2H-WSe2, tungsten divacancy, 2H polytype, at the measured lattice, charge 0, atom: W with 6 Se at 2.47 to 2.55 Å, 3.2 Å from the defect
functional: r2SCAN ΔSCF
remark: such values missed their lab check, which had only other elements
core-level W 4f binding-energy shift (relative to the perfect crystal): 0.13 eV
initial-state part of the W 4f shift (relative to the perfect crystal): 0.23 eV
final-state (screening) part of the W 4f shift (relative to the perfect crystal): -0.10 eV

otherwise hydrogen-terminated 4H-SiC(0001) surface with steps one bilayer high, reaction SiHCl3(g) → SiCl3* + H* (dissociative adsorption; SiCl3 goes to the Si atom and H to the C atom) at an atom of a step's edge and a top atom bonded to it (bare C and bare Si), 2.62 nm² slab cell
functional: ωB97M-V//r2SCAN+rVV10
remark: not checked against measurements
adsorption energy before reaction (negative if bound): -0.75 eV
reaction energy (from the separated reactants to the product): -2.98 eV

dissociative electron capture by gaseous WClBr to give WCl + Br⁻
functional: CCSD(T)//ωB97X-D3(BJ)
remark: not checked against measurements; a ground state's spin is unsure
thermochemical threshold energy at 0 K: 0.60 eV

bare NiSi(010), in the setting Pnma, whose b is the shortest axis, surface Si atom (bonded to 4 Ni and Si, and to C of the adsorbate; 0.1 Å below the adsorbate-free surface's top heavy atom) beside intact adsorbed W(CO)6, coverage 0.89 per nm²
functional: r2SCAN on r2SCAN+rVV10 geometries
remark: the thin slab distorts; the surface is metastable, as it has a lower form; a bond of the surface opens
Bader charge of Si (ground state): 1.04 e
Bader charge of Si (with the core hole, counting its charge): 0.16 e

single Ni atom adsorbed on Mo(110)
functional: r2SCAN+rVV10
remark: this method missed its lab check on metal adatoms
adsorption energy from the free atom (negative if bound): -4.481 eV

reaction CoHF(g) → CoF(g) + H(g)
functional: r2SCAN-D4//ωB97X-D3(BJ)
remark: not checked against measurements; a ground state's spin is unsure
bond dissociation energy at 0 K: 2.85 eV

pristine C54-TiSi2(001), reaction MoCp2H2 → MoH(C5H5)2* + H* (MoCp2H2 = bis(cyclopentadienyl)dihydridomolybdenum), 1.57 nm² supercell, gas pressure 10 Pa
functional: transition-state theory on r2SCAN+rVV10
remark: this method missed its lab check on sticking probabilities; a higher saddle may lie on the way; the slab has a lower form
log10 of the reaction probability per collision (250 °C): 0.0

zinc-doped Hf0.5Zr0.5O2 in the polar Pca2_1 phase, Zn on 6.25% of cation sites with compensating V_O on 3.12% of O sites, zero external stress, single Hf15Zr15Zn2O62 SQS cell, concerted ferroelectric switching by O migration across the cation layers via Pbcm
functional: DFT-r2SCAN
remark: the same calculation in r2SCAN+rVV10 missed its lab check; real films switch at far lower fields
intrinsic coercive field from the path's steepest slope (forward): 21.1 MV/cm
intrinsic coercive field from the path's steepest slope (backward): 14.3 MV/cm

reaction ScCp3(g) + 3 AlH3(N(CH3)3)(g) → Al3Sc(s) + 3 CpH(g) + 3 N(CH3)3(g) + 3 H2(g)
functional: r2SCAN+rVV10//rev-vdW-DF2
remark: this method missed its lab check, putting depositions too far uphill
electronic reaction energy: 1.77 eV
reaction free energy with each gas at 1 bar (200 °C): -1.44 eV
reaction free energy with each gas at 1 bar (300 °C): -2.10 eV
reaction free energy with each gas at 1 bar (400 °C): -2.75 eV

ruthenium (0001) surface, bare before adsorption, with 11.9 × 10¹⁴ O atoms/cm² adsorbed, reaction H2O(g) → O(surface) + H2(g), lateral cell area of 0.76 nm²
functional: rev-vdW-DF2//r2SCAN+rVV10
remark: r2SCAN+rVV10 missed its lab check
mean reaction energy (from zero up to this coverage): -0.15 eV

gaseous CuHCl, name: chlorohydridocopper
functional: binary-encounter-Bethe (BEB) theory on Hartree-Fock orbitals with an ωB97M-V threshold
remark: not checked against measurements; Hartree-Fock's electronic state may differ from DFT's
electron-impact ionization rate coefficient (Maxwellian electrons, kT = 2 eV): 2.1e-16 m³/s
electron-impact ionization rate coefficient (Maxwellian electrons, kT = 3 eV): 1.8e-15 m³/s
electron-impact ionization rate coefficient (Maxwellian electrons, kT = 5 eV): 1.1e-14 m³/s
electron-impact ionization rate coefficient (Maxwellian electrons, kT = 10 eV): 5.4e-14 m³/s

one Ar atom on free-standing graphene with a six-atom hole (one ring)
functional: HSE06-D3(BJ) on r2SCAN+rVV10 geometries
remark: r2SCAN+rVV10 missed its lab check on the few such cases measured
adsorption energy (in its physisorption well, negative if bound): -0.120 eV